Calculated properties

Task: estimate the r²SCAN result for 9R-Si [R-3m].
Answer: density 2.31 g/cm³, energy above competing phases 7 meV/atom and cohesive energy 4.66 eV/atom
Experiment gives Si (amorphous) a density of 2.32 g/cm³ (300 K). Experiment gives Si (diamond, Fd-3m) a cohesive energy of 4.66 eV per atom (0 K).

Q: What does r²SCAN give for monoclinic Ti3CsO6 [C2/m, #12]?
A: The density is 4.20 g/cm³, the cohesive energy is 6.31 eV/atom and the states at Fermi level is 0.361 per eV per atom.